{"compound": "YZnNiPb2 intermetallic", "space_group": "I-4m2", "method": "r2SCAN+rVV10", "mean density of states in a window of roughly ±0.2 eV centred on E_F [states/eV per atom]": 0.271}